DFT-r2SCAN gives an In atom (neighbours O at 2.07, 2.09, 2.09, 2.30 and 2.37 Å; nearest metal Zn at 2.87 Å; 4.83 Å from the defect) at an O vacancy (charge +1; the missing O was bonded to 3 In and 1 Zn; nearest metals Zn at 1.7 Å, In at 2.1 Å, In at 2.4 Å, In at 2.7 Å and In at 3.4 Å) in amorphous oxide with a metal composition of In:Ga:Zn = 3:1:2 (remark: not checked against measurements; a learned potential made the glass; it may ionize in a larger cell; this method's Ga and In couplings were 30 to 70% too small in two measured radicals; the isotropic part lacks core polarization; this form is never the stable one in HSE06) an A_iso(¹¹⁵In) of 152 MHz, a principal hyperfine parameter Aii of ¹¹⁵In (smallest in magnitude) of 151 MHz, an intermediate-magnitude principal value of the ¹¹⁵In hyperfine tensor of 152 MHz and an A_max(¹¹⁵In) (hyperfine principal value of largest magnitude) of 154 MHz.